Relaxed structures from a DFT study of Hf on Si's site next to Si on N's site in Si3N4 (P63/m); on the N site with 3 Si at a mean 1.74 Å

They can include metastable forms, forms that only their symmetry keeps from distorting, and reference structures, such as a clean host or a free molecule. Many lattices were held, and may come from another functional. Learned potentials proposed many of the starting structures, and made any amorphous part.

A supercell with the defect (1 Hf, 95 N and 72 Si atoms, charge -2, net moment 1 μB), relaxed in HSE06:
168
Lattice="0 -13.173 0 11.4082 -6.5865 0 -3.8027 6.5865 11.6245" pbc="T T T"
Si 9.12 -8.116 0.516
N 8.605 -15.294 0.738
Si 5.383 -14.677 0.722
Si 10.023 -14.306 0.735
N 5.172 -12.96 0.724
N 8.968 -11.259 0.724
Si 7.375 -10.574 0.726
N 7.559 -8.887 0.726
N 4.819 -8.746 0.725
Si 1.617 -8.085 0.739
Si 6.268 -7.756 0.732
N 1.465 -6.367 0.744
Si 3.582 -3.907 0.737
N 1.063 -2.281 0.69
N 3.798 -2.195 0.719
Si 2.408 -1.157 0.726
N 1.384 -11.137 0.751
Si -0.216 -10.403 0.754
N 0.027 -8.699 0.754
N 5.139 -4.65 0.75
Si 10.908 -6.653 1.36
N 10.016 -8.532 2.1
N 10.313 -17.31 2.233
Si 7.821 -15.835 2.194
N 6.225 -15.119 2.167
N 2.506 -13.378 2.181
N 10.012 -13.368 2.197
Si 5.147 -12.027 2.181
Si 2.187 -11.66 2.193
Si 9.81 -11.657 2.18
N 3.786 -10.967 2.191
N 6.577 -11.048 2.19
Si 4.021 -9.256 2.182
N 2.446 -8.534 2.197
N 6.182 -6.797 2.184
Si 1.383 -5.416 2.185
Si 9.022 -5.431 2.183
Si 6.026 -5.06 2.193
N -0.012 -4.391 2.181
N 2.773 -4.391 2.194
Si 0.21 -2.678 2.154
N 7.58 -4.346 2.294
Si 5.39 -14.693 3.616
Si 10.036 -14.31 3.648
N 5.197 -12.972 3.63
N 1.365 -11.184 3.649
N 8.979 -11.195 3.632
Si 7.388 -10.498 3.624
N 4.835 -8.773 3.64
N 7.608 -8.786 3.615
Si 1.613 -8.082 3.647
Si 9.186 -8.07 3.597
Si 6.232 -7.738 3.631
N 1.423 -6.36 3.636
N 5.16 -4.637 3.646
Si 3.59 -3.916 3.643
N 1.022 -2.178 3.612
N 3.803 -2.204 3.641
Si 2.432 -1.154 3.622
N 8.616 -15.295 3.65
Si -0.216 -10.439 3.659
N 0.028 -8.73 3.703
N 8.955 -6.365 3.702
Si 5.186 -12.022 5.072
Si 2.205 -11.652 5.089
N 3.801 -10.982 5.09
N 6.586 -10.994 5.08
Si 4.026 -9.269 5.093
N 2.451 -8.541 5.096
N -1.404 -6.773 5.102
N 6.188 -6.798 5.092
Si 1.375 -5.423 5.088
Si 8.981 -5.418 5.115
Si -1.595 -5.052 5.088
Si 6.013 -5.07 5.09
N -0.002 -4.381 5.082
N 2.776 -4.408 5.094
N 7.598 -4.379 5.133
Si 0.207 -2.664 5.066
Si 7.815 -2.666 5.08
N -1.377 -1.965 5.058
N 6.224 -1.979 5.058
N 2.386 -0.207 5.081
N -1.023 2.198 5.108
N 8.634 -15.346 6.531
N 5.232 -12.98 6.497
N 8.978 -11.196 6.539
Si 7.386 -10.5 6.544
N 4.829 -8.78 6.55
N 7.611 -8.785 6.521
Si 1.6 -8.11 6.544
Si 9.202 -8.11 6.522
Si 6.228 -7.751 6.539
Si -1.376 -7.736 6.544
N 1.396 -6.385 6.532
N 5.165 -4.639 6.54
Si 3.59 -3.918 6.542
N 1.015 -2.174 6.527
N 3.798 -2.202 6.528
Si 5.397 -1.535 6.51
Si 2.422 -1.158 6.532
N 1.379 -11.205 6.551
Si -0.208 -10.495 6.552
N 0.007 -8.778 6.56
N 9.034 -6.385 6.559
N 6.224 -2.094 7.91
Si 5.205 -12.068 7.981
N 3.817 -11.006 8
N 6.587 -10.997 7.995
Si 4.024 -9.286 8.009
N 2.434 -8.564 7.996
N -1.417 -6.787 7.997
N 6.205 -6.804 7.984
Si 1.361 -5.437 7.98
Si -1.599 -5.059 7.996
Si 6.014 -5.083 7.986
N -0.005 -4.385 7.98
N 2.772 -4.439 7.98
N 7.616 -4.425 8.006
Si 0.216 -2.671 7.987
Si 7.827 -2.71 7.967
N -1.369 -1.977 7.979
N 2.388 -0.22 7.988
Si -2.406 1.138 8.007
Si 2.219 1.508 8.004
N -1.022 2.183 7.998
N 5.244 0.028 9.274
N -0.006 -8.779 9.447
N 7.618 -8.758 9.407
Si 1.585 -8.099 9.442
Si -1.393 -7.74 9.449
Si 6.224 -7.744 9.446
N 1.365 -6.381 9.426
N 5.154 -4.685 9.43
N -2.426 -4.603 9.44
Si 3.577 -3.97 9.442
N 3.776 -2.267 9.416
N 1.018 -2.167 9.447
Si 5.395 -1.651 9.374
Si -2.2 -1.529 9.439
Si 2.45 -1.172 9.442
N 1.354 1.946 9.443
Si -0.212 2.677 9.448
N -2.779 4.39 9.423
Si 7.39 -10.474 9.463
N 4.814 -8.748 9.45
N -2.342 0.191 9.45
N 6.18 -2.301 10.769
N 3.698 -10.891 10.949
N 6.65 -10.852 10.925
Si 3.995 -9.239 10.915
N 2.421 -8.48 10.893
N -1.429 -6.784 10.902
N 6.202 -6.796 10.894
Si 1.346 -5.446 10.889
Si 6.02 -5.069 10.887
Si -1.62 -5.048 10.91
N 2.773 -4.479 10.888
N 7.638 -4.467 10.892
N -0.016 -4.386 10.895
Si 7.823 -2.758 10.859
Si 0.214 -2.671 10.903
N -1.369 -1.965 10.901
N 2.471 -0.198 10.896
Si -2.382 1.126 10.903
Si 2.194 1.545 10.915
N -1.009 2.175 10.898
Hf 5.199 0.843 11.174
